Simulation summary

We ran r²SCAN on NbTaVC2 [R3m] and found that its E_form is -0.64 eV atom⁻¹.

In experiments on HgS (cinnabar, P3121), the longitudinal speed of sound is 2.4 km/s and the transverse speed of sound is 1.27 km/s. In experiments on HgS (phase not stated), the Debye temperature is 152 K (calorimetric, extrapolated to 0 K). When β-HgS is calculated with GGA-PBEsol, the v_L (polycrystal) is 3.279 km/s, the aggregate shear-wave velocity V_S is 1.449 km/s and the Debye temperature (elastic) is 165.3 K.